Simulation summary

ordered Hf₀.₅Zr₀.₅O₂ (Pc), Y_Hf–Hᵢ center, polar orthorhombic phase, Hf and Zr in alternate (001) planes, charge +1, spin 1/2, about C1 symmetry, nucleus: H with 1 O at 0.97 Å, 1 Hf at 2.42 Å, 1 Zr at 2.42 Å and 1 Y at 2.74 Å, part of the defect, 2.97 Å from the atom with the most spin
functional: DD-PBE0 on HSE06 geometries
isotropic ¹H hyperfine coupling a: -0.04 MHz
axial ¹H hyperfine coupling b (A∥ = a + 2b): 2.41 MHz
net spin on the atom (in its Voronoi cell): -0.002 electrons

monoclinic HfO₂ (P2₁/c), W_Hf–Hᵢ center, charge +1, spin 1, about C1 symmetry, nucleus: H with 1 O at 0.98 Å and 1 Hf at 2.35 Å, part of the defect, 2.57 Å from the atom with the most spin
functional: DFT-HSE06
isotropic ¹H hyperfine coupling a: 9.10 MHz
axial ¹H hyperfine coupling b (A∥ = a + 2b): 4.02 MHz
net spin on the atom (in its Voronoi cell): 0.017 electrons
net s spin on the atom (in its PAW sphere): 0.004 electrons

A-type La₂O₃, Sr_La–Hᵢ center, charge -1, spin 1/2, about Cs symmetry, nucleus: H with 6 O at 2.46 to 2.53 Å, 5 La at 2.70 to 2.79 Å and 1 Sr at 2.71 Å, part of the defect and with the most spin
functional: PBEsol on HSE06 geometries
remark: this charge is never the stable one
isotropic ¹H hyperfine coupling a: 927 MHz
axial ¹H hyperfine coupling b (A∥ = a + 2b): 1.95 MHz
net spin on the atom (in its Voronoi cell): 0.548 electrons

monoclinic ZrO₂, Nb_Zr–Hᵢ center, charge -1, spin 1/2, about C1 symmetry, nucleus: H with 1 Nb at 1.77 Å and 1 Zr at 2.25 Å, part of the defect, 1.77 Å from the atom with the most spin
functional: r2SCAN on HSE06 geometries
isotropic ¹H hyperfine coupling a: -44.1 MHz
axial ¹H hyperfine coupling b (A∥ = a + 2b): 8.53 MHz
net spin on the atom (in its Voronoi cell): -0.006 electrons

HfSiO₄ (I4₁/amd), La_Hf–Hᵢ center, charge +1, spin 1/2, about C1 symmetry, nucleus: H with 1 O at 0.99 Å and 1 La at 2.64 Å, part of the defect, 6.73 Å from the atom with the most spin
functional: r2SCAN on HSE06 geometries
remark: the defect's images may have set the spin's place
isotropic ¹H hyperfine coupling a: 0.02 MHz
axial ¹H hyperfine coupling b (A∥ = a + 2b): 0.28 MHz
net spin on the atom (in its Voronoi cell): 0.000 electrons

wurtzite AlN (P63mc), Li on Al's site next to interstitial H, charge +1, spin 1, about Cs symmetry, nucleus: H with 1 N at 1.02 Å and 1 Li at 1.91 Å, part of the defect, 2.75 Å from the atom with the most spin
functional: PBEsol on HSE06 geometries
remark: the ground state is unsure
isotropic ¹H hyperfine coupling a: 0.56 MHz
axial ¹H hyperfine coupling b (A∥ = a + 2b): 1.09 MHz
net spin on the atom (in its Voronoi cell): 0.009 electrons

α-quartz GeO₂, V_Ge–Hᵢ center, charge 0, spin 1/2, about C1 symmetry, nucleus: H with 1 O at 0.97 Å, part of the defect, 2.2 Å from the atom with the most spin
functional: r2SCAN on HSE06 geometries
isotropic ¹H hyperfine coupling a: 0.52 MHz
axial ¹H hyperfine coupling b (A∥ = a + 2b): 5.93 MHz
net spin on the atom (in its Voronoi cell): -0.001 electrons

cubic Y₂O₃ (Ia3̄), N_O–Hᵢ center, charge +1, spin 1/2, about C1 symmetry, nucleus: H with 1 N at 1.04 Å and 3 Y at 2.43 to 2.66 Å, part of the defect, 1.04 Å from the atom with the most spin
functional: DD-PBE0 on HSE06 geometries
remark: this charge is never the stable one
isotropic ¹H hyperfine coupling a: -46.2 MHz
axial ¹H hyperfine coupling b (A∥ = a + 2b): 25.0 MHz
net spin on the atom (in its Voronoi cell): 0.047 electrons